Computed values

zinc-blende ZnS (F-43m), (110) surface, 5.7 Å film by LDA (remark: doubtful: it includes the strain energy of another functional's geometry) => E_surf 0.69 J/m^2
MoSeTe (No. 31), atomically thin sheet, 2-layer stack by PBE+D3(BJ) (remark: doubtful) => electron work function 4.32 eV
SrCd2As2 (No. 164), (0001) face, film thickness 7.3 Å by PBE+D3 => valence band maximum below the vacuum level 4.14 eV
ordered Ge2.5Si0.5N4 (No. 82), neutral interstitial Si, 28-atom host supercell by revPBE+D3(BJ) => calculated largest energy gap near the Fermi level 1.042 eV, calculated HOMO-LUMO energy gap ΔEHL 1.042 eV
ordered IrAl0.75Ga0.25 (No. 229) by GGA-PBEsol => atomic volume 13.5 Å3/atom
TlF3 (No. 167) by PBE0@PBE => calculated VBM–CBM gap 3.94 eV
La2Ni2In (P4/mbm), neutral Ni-on-In antisite, 30-atom cell, from the pure elements by MACE-MPA-0 (machine-learned potential) => formation energy E_f 1.22 eV
IrNiSi2 (No. 31), (100) face, film thickness 5.2 Å by vdW-DF-C09 => electron work function 4.77 eV